Simulation summary

When the reaction O-H* + SiH3(nBu) → O-SiH2(nBu)* + H2 (SiH3(nBu) = butylsilane) on a-Al2O3 with a surface OH coverage of 7.2 per nm² (cell footprint 1.11 nm², gas pressure set to 10 Pa) is calculated with transition-state theory on r²SCAN+rVV10 (remark: this method missed its lab check on sticking probabilities; a higher saddle may lie on the way; includes a surface proton's move; one patch of a glass that a learned potential made; the slab has a lower form), the Arrhenius activation energy of the surface reaction starting from the adsorbed state at 250 °C is 0.69 eV, the lg(A/s⁻¹) for the forward reaction of the adsorbed reactant, T = 250 °C is 11.0 and the log10 k_fwd (k_fwd in s⁻¹, adsorbed reactant) at 250 °C is 4.4.

We ran transition-state theory on optB88-vdW//r²SCAN+rVV10 on the reaction SiH3Cl → SiH3* + Cl* on bare Ge(100), with buckled dimers (p(2×2)) (1.28 nm² cell, gas at 10 Pa) (remark: r2SCAN+rVV10 missed its lab check on sticking probabilities; a lower path may exist) and found that its Arrhenius activation energy of the surface reaction starting from the adsorbed state at 250 °C is 0.35 eV, its log10 k_fwd (k_fwd in s⁻¹, adsorbed reactant) at 250 °C is 8.0, its log10 kr (reverse reaction, kr in s⁻¹) at 250 °C is 1.4 and its base-10 logarithm of the per-site forward rate in s⁻¹ at 250 °C, assuming no reverse reaction is 0.9.

We ran transition-state theory on rev-vdW-DF2//r²SCAN+rVV10 on the reaction HfCl4 → HfCl3* + Cl* at a full inhibitor layer of (dimethylamino)dimethyl(octyl)silane (bound by SiMe2(nOct)(NMe2) → SiC11H26N* + CH3*; 1.3 per nm²) on bare W(110) surface (cell footprint 1.48 nm², gas pressure set to 10 Pa) (remark: not checked against measurements; from a constrained structure, not a true saddle; the top may be a constrained point on the way into the layer; with estimated vibrations) and found that its Arrhenius activation energy of the surface reaction starting from the adsorbed state at 250 °C is 0.61 eV, its log10 k_fwd (k_fwd in s⁻¹, adsorbed reactant) at 250 °C is 6.1, its log10 kr (reverse reaction, kr in s⁻¹) at 250 °C is -0.5 and its base-10 logarithm of the per-site forward rate in s⁻¹ at 250 °C, assuming no reverse reaction is -2.7.

When the reaction HfCp2Cl2 → C10H9Cl2Hf* + H* (by C-H scission; HfCp2Cl2 = dichlorobis(cyclopentadienyl)hafnium) at a full inhibitor layer of aniline (bound by aniline → C6H6N* + ½ H2; 1.9 per nm²) on bare Ru(0001) surface (cell footprint 1.57 nm², gas pressure set to 10 Pa) is calculated with transition-state theory on r²SCAN+rVV10 (remark: not checked against measurements; with estimated vibrations), the Arrhenius activation energy of the surface reaction starting from the adsorbed state at 250 °C is 0.48 eV, the lg(A/s⁻¹) for the forward reaction of the adsorbed reactant, T = 250 °C is 13.1, the log10 k_fwd (k_fwd in s⁻¹, adsorbed reactant) at 250 °C is 8.5, the log10 kr (reverse reaction, kr in s⁻¹) at 250 °C is 7.1 and the log10 of the reaction probability per surface collision at 250 °C is 0.0.

When the reaction Ru(tmm)(CO)3 → Ru(tmm)(CO)2* + CO (Ru(tmm)(CO)3 = tricarbonyl(trimethylenemethane)ruthenium) on α-cristobalite SiO2(101) with 4.9 Cl per nm² (1.63 nm² cell, gas at 10 Pa) is calculated with transition-state theory on rev-vdW-DF2//r²SCAN+rVV10 (remark: this method missed its lab check on sticking probabilities), the Arrhenius activation energy of the surface reaction starting from the adsorbed state at 250 °C is 1.80 eV, the log10 k_fwd (k_fwd in s⁻¹, adsorbed reactant) at 250 °C is -3.1, the log10 kr (reverse reaction, kr in s⁻¹) at 250 °C is 10.6 and the log10 of the reaction probability per surface collision at 250 °C is -17.9.

We ran transition-state theory on optB88-vdW//r²SCAN+rVV10 on the reaction N-H* + benzaldehyde → N-(benzaldehyde·H)* on a-Si3N4 with 4.3 NH2/nm² and 4.3 NH/nm² (cell footprint 1.16 nm², gas pressure set to 10 Pa) (remark: r2SCAN+rVV10 missed its lab check on sticking probabilities; its edge-sharing tetrahedra may be unusually reactive; one patch of a glass that a learned potential made; the slab has a lower form) and found that its Arrhenius activation energy of the surface reaction starting from the adsorbed state at 250 °C is 1.04 eV, its log10 k_fwd (k_fwd in s⁻¹, adsorbed reactant) at 250 °C is -0.1, its log10 kr (reverse reaction, kr in s⁻¹) at 250 °C is 1.4 and its base-10 logarithm of the per-site forward rate in s⁻¹ at 250 °C, assuming no reverse reaction is -5.5.

We ran transition-state theory on rev-vdW-DF2//r²SCAN+rVV10 on the reaction [C6H6N]* + MoO2Cl2 → Cl* + [C6H6N]MoO2Cl at a full inhibitor layer of aniline (bound by aniline + OH* → C6H6N* + H2O; 2.7 per nm²), less one molecule per cell, on a-TiO2 with a surface OH coverage of 4.1 per nm² (cell footprint 1.46 nm², gas pressure set to 10 Pa) (remark: not checked against measurements; a higher saddle may lie on the way; an unconfirmed saddle; one patch of a glass that a learned potential made; with estimated vibrations) and found that its Arrhenius activation energy of the surface reaction starting from the adsorbed state at 400 °C is 0.66 eV, its log10 k_fwd (k_fwd in s⁻¹, adsorbed reactant) at 400 °C is 8.3, its log10 kr (reverse reaction, kr in s⁻¹) at 400 °C is 9.1 and its log10 of the reaction probability per surface collision at 400 °C is -0.9.

When the reaction AsH3 → AsH2* + H* (with the H going to the surface's N or O, opening one of the surface's Si-N bonds) on a-Si2N2O with NH2, OH and NH surface densities of 1.7, 3.4 and 3.4 nm⁻² (cell footprint 1.18 nm², gas pressure set to 10 Pa) is calculated with transition-state theory on optB88-vdW//r²SCAN+rVV10 (remark: r2SCAN+rVV10 missed its lab check on sticking probabilities; its edge-sharing tetrahedra may be unusually reactive; one patch of a glass that a learned potential made; the slab has a lower form), the Arrhenius activation energy of the surface reaction starting from the adsorbed state at 250 °C is 1.82 eV, the log10 k_fwd (k_fwd in s⁻¹, adsorbed reactant) at 250 °C is -6.1, the log10 kr (reverse reaction, kr in s⁻¹) at 250 °C is -2.7 and the base-10 logarithm of the per-site forward rate in s⁻¹ at 250 °C, assuming no reverse reaction is -14.1.

We ran transition-state theory on rev-vdW-DF2//r²SCAN+rVV10 on the reaction Mo(CO)5* + H2 → Mo(CO)5(H2) (which leaves the surface) on Cu2O(100) with 5.6 bridging OH per nm² (a model of copper's native oxide), carrying the product of Mo(CO)6 → Mo(CO)5* + CO (1.43 nm² cell, gas at 10 Pa) (remark: not checked against measurements; an upper limit) and found that its Arrhenius activation energy of the surface reaction starting from the adsorbed state at 250 °C is 0.70 eV, its log10 k_fwd (k_fwd in s⁻¹, adsorbed reactant) at 250 °C is 4.1, its log10 kr (reverse reaction, kr in s⁻¹) at 250 °C is 10.0 and its log10 of the reaction probability per surface collision at 250 °C is -8.1.

When the reaction benzotriazole → C6H4N3* + H* (by N-H scission) on a-HfO2 with a surface OH coverage of 6.7 per nm² (cell footprint 1.19 nm², gas pressure set to 10 Pa) is calculated with transition-state theory on rev-vdW-DF2//r²SCAN+rVV10 (remark: this method missed its lab check on sticking probabilities; one patch of a glass that a learned potential made), the Arrhenius activation energy of the surface reaction starting from the adsorbed state at 250 °C is 0.06 eV, the log10 k_fwd (k_fwd in s⁻¹, adsorbed reactant) at 250 °C is 12.1 and the base-10 logarithm of the per-site forward rate in s⁻¹ at 250 °C, assuming no reverse reaction is 4.3.

We ran transition-state theory on HSE06-D3(BJ)//r²SCAN+rVV10 on the reaction Si-H* + aniline → Si-NHPh* + H2 on H-terminated Si(110) (one H per top-layer Si atom) (cell footprint 1.25 nm², gas pressure set to 10 Pa) (remark: r2SCAN+rVV10 missed its lab check on sticking probabilities; with estimated vibrations) and found that its Arrhenius activation energy of the surface reaction starting from the adsorbed state at 250 °C is 2.08 eV, its log10 k_fwd (k_fwd in s⁻¹, adsorbed reactant) at 250 °C is -8.6, its log10 kr (reverse reaction, kr in s⁻¹) at 250 °C is -7.2 and its log10 of the reaction probability per surface collision at 250 °C is -20.6.

When the reaction C4H10O3P* + H2O → BuPO3H2 + OH* at a full inhibitor layer of butylphosphonic acid (bound by BuPO3H2 → PC4H10O3* + ½ H2; 5.4 per nm²) on bare Cu(111) surface (cell footprint 1.48 nm², gas pressure set to 10 Pa) is calculated with transition-state theory on optB88-vdW//r²SCAN+rVV10 (remark: r2SCAN+rVV10 missed its lab check on layers' densities and losses; includes a rearrangement of the surface; other bonds change too), the Arrhenius activation energy of the surface reaction starting from the adsorbed state at 250 °C is 0.60 eV and the log10 k_fwd (k_fwd in s⁻¹, adsorbed reactant) at 250 °C is 7.7.

We ran transition-state theory on r²SCAN+rVV10 on the reaction MoO2Cl* + H2 → MoHO2* + HCl on amorphous Ta2O5 at 4.7 OH per nm² with surface O-MoO2Cl* formed via O-H* + MoO2Cl2 → O-MoO2Cl* + HCl (cell footprint 1.27 nm², gas pressure set to 10 Pa) (remark: not checked against measurements; one patch of a glass that a learned potential made; the precursor's own reaction is doubtful; the reference surface relaxed to a lower form; the slab has a lower form) and found that its Arrhenius activation energy of the surface reaction starting from the adsorbed state at 250 °C is 1.32 eV, its lg(A/s⁻¹) for the forward reaction of the adsorbed reactant, T = 250 °C is 10.1, its log10 k_fwd (k_fwd in s⁻¹, adsorbed reactant) at 250 °C is -2.6, its log10 kr (reverse reaction, kr in s⁻¹) at 250 °C is 10.2, its Arrhenius activation energy for desorption of the gaseous product at 250 °C is 0.35 eV and its log10 of the frequency factor for desorption of the gaseous product in s⁻¹ at 250 °C is 15.1.

We ran transition-state theory on rev-vdW-DF2//r²SCAN+rVV10 on the reaction HfCpCl3 → Hf(C5H5)Cl2* + Cl* (HfCpCl3 = trichloro(cyclopentadienyl)hafnium) on TiN (100), bare (cell footprint 1.16 nm², gas pressure set to 10 Pa) (remark: this method missed its lab check on sticking probabilities) and found that its Arrhenius activation energy of the surface reaction starting from the adsorbed state at 250 °C is 0.49 eV, its log10 k_fwd (k_fwd in s⁻¹, adsorbed reactant) at 250 °C is 8.2, its log10 kr (reverse reaction, kr in s⁻¹) at 250 °C is 8.8 and its base-10 logarithm of the per-site forward rate in s⁻¹ at 250 °C, assuming no reverse reaction is 4.1.

We ran transition-state theory on r²SCAN+rVV10 on the reaction O-H* + MoOF4 → O-MoOF3* + HF on amorphous WO3 with 4.1 × 10¹⁴ OH/cm² (model of W native oxide) (cell footprint 1.46 nm², gas pressure set to 10 Pa) (remark: this method missed its lab check on sticking probabilities; an unconfirmed saddle; one patch of a glass that a learned potential made; with estimated vibrations) and found that its Arrhenius activation energy of the surface reaction starting from the adsorbed state at 250 °C is 0.38 eV, its lg(A/s⁻¹) for the forward reaction of the adsorbed reactant, T = 250 °C is 13.1, its log10 k_fwd (k_fwd in s⁻¹, adsorbed reactant) at 250 °C is 9.5 and its log10 of the reaction probability per surface collision at 250 °C is -0.3.

We ran transition-state theory on ωB97M-V//r²SCAN+rVV10 on the reaction N-H* + Hf(NMe2)4 → N-Hf(NMe2)3* + HNMe2 (Hf(NMe2)4 = tetrakis(dimethylamido)hafnium) on AlN(0001), with NH2 on three in four of the top Al atoms and NH3 on the rest (1.00 nm² cell, gas at 10 Pa) (remark: r2SCAN+rVV10 missed its lab check on sticking probabilities; crowded by its periodic images; the polar slab has an unscreened field) and found that its Arrhenius activation energy of the surface reaction starting from the adsorbed state at 250 °C is 0.63 eV, its log10 k_fwd (k_fwd in s⁻¹, adsorbed reactant) at 250 °C is 5.0 and its log10 of the reaction probability per surface collision at 250 °C is -7.3.